Simulation summary

zinc phosphorus triselenide (Zn2P2Se6) (space group R-3, no. 148); r²SCAN+rVV10; computed minimum vertical gap of the isolated monolayer minus its band gap: 0.21 eV; single-layer E_vac − E_VBM (E_vac − EF for a metal): 5.80 eV; vacuum potential step across an isolated monolayer: 0.00 eV; computed Eg(monolayer) − Eg(bulk): 0.21 eV; isolated-layer net areal moment density m/A: 0 μB per nm²
1T-hafnium(IV) selenide; r²SCAN+D4; computed minimum vertical gap of the isolated monolayer minus its band gap: 0.83 eV; single-layer E_vac − E_VBM (E_vac − EF for a metal): 5.90 eV; vacuum potential step across an isolated monolayer: 0.00 eV; computed Eg(monolayer) − Eg(bulk): 0.14 eV; isolated-layer net areal moment density m/A: 0 μB per nm²